Computed values

CuSbS3 [R-3] by HSE => computed electronic band gap 0.9 eV
ordered Ge<sub>0.875</sub>Si<sub>0.125</sub>O<sub>2</sub> [#69] by r²SCAN => formation energy per atom -1.9 eV atom⁻¹
BaHfSe<sub>3</sub> [#62] by HSE => computed E<sub>g</sub>^dir 1.12 eV, computed electronic band gap E<sub>g</sub> with SOC included 1.03 eV
Be3Ga2Si6O18 [P6/mcc] by r²SCAN => bulk modulus B<sub>0</sub> 183 GPa
Mg9ScZr8N18 [C2/m], slab: large by r²SCAN => E<sub>ads</sub>(F) from r2SCAN -0.16 eV
(0001)-oriented KRh<sub>3</sub>O<sub>6</sub> surface [#176] by RPBE => E<sub>ads</sub>(O) from RPBE 3.27 eV
V2WO8 [Cmcm] by HSE => computed E<sub>g</sub>^dir 2.43 eV, computed electronic band gap E<sub>g</sub> with SOC included 2.37 eV
LuNi [#221] by r²SCAN => bulk modulus B<sub>0</sub> 105 GPa
Y6WO12 [R-3] by HSE => computed E<sub>g</sub>^dir 4.77 eV, mass per unit volume 5.92 g/cm^3, decomposition energy (negative if stable) -14 meV/atom; vs measured: Y6WO12 (Fm-3m): density = 6000 kg/m³
Zn28PdO30 [Cm] by HSE => computed electronic band gap 2.1 eV
(001)-oriented ZrIr surface [#11] by r²SCAN => electron work function 3.9 eV
HfMoB<sub>4</sub> [#71] by r²SCAN => mass per unit volume 9.49 g/cm^3, decomposition energy (negative if stable) 72 meV/atom, energy of cohesion 6.81 eV atom⁻¹, density of states at the Fermi energy 0.24 per eV per atom